[r2SCAN] TiGeAs (#129): V_zz at the Ti nucleus = -0.48 ×10²¹ V/m², η of the EFG at Ti = 0.00, Ti NQCC (absolute value) = 2.89 MHz, maximum titanium nuclear quadrupole resonance (NQR) frequency = 0.620 MHz, V_zz at the Ge nucleus = -11.5 ×10²¹ V/m², η of the EFG at Ge = 0.00